Computed values

Crystal  Space group  Case  Functional  Remark  Result
Ta-Nb-Ru compound TaNbRu  Fmm2  -  PBEsol  -  DOS within ~0.4 eV of EF 0.852 states/eV per atom; maximum zone-centre vibrational frequency of the computational cell 246.6 cm-1; E_mix (ref. Ta2Ru and Nb2Ru, both I4/mmm) -2.715 meV atom⁻¹
Hg4CdSe2Te3  Imm2  -1% biaxial strain in the (010) plane  HSE06  -  strain energy per atom 1.565 meV atom⁻¹; average in-plane normal stress (+ tensile, − compressive) -0.755 GPa
cesium potassium lithium chloride (CsK2LiCl4)  Cmmm  -  HISS+SOC  doubtful  hole effective mass (harmonic mean over directions) 1.739 m_0
KNa2AsO4  I-42m  -  HSE06  -  volume per atom 15.3 Å³/atom
tin platinum selenide (Sn2PtSe6)  P-31m  -  PBEsol  doubtful: it includes the strain energy of another functional's geometry  E_f -0.39 eV per atom
rubidium lithium chloride (RbLiCl2)  P4/nmm  uniaxially strained by +0.8% along [001]  PET-OMat-S (machine-learned potential)  -  volume per atom 27.2 Å³/atom
MgZr2Au  P4mm  -  PBEsol  -  ρ(300 K) 29.2 μΩ-cm
BaPO3  R3m  -  RS-DDH  -  calculated smallest direct gap 3.829 eV
cesium strontium arsenide (CsSrAs)  P4/nmm  -  HSEsol  -  calculated E_gap 1.53 eV
V-Au compound V5Au  Cmmm  -  r²SCAN  -  lowest zone-centre optic mode frequency (negative when imaginary) 118.7 cm-1
Ti-Ta-Co compound Ti4TaCo3  P4/mmm  -  PET-OMat-S (machine-learned potential)  without LO-TO splitting  ω_max(Γ) 303 cm-1
Pt4Ag  I4/m  -  HSE06  -  volume per atom 15.6 Å³/atom